Calculated properties

Pb2SnTiO6 (space group Fm-3m) was studied in DFT (LDA), where its computed direct band gap equals 2.588 eV.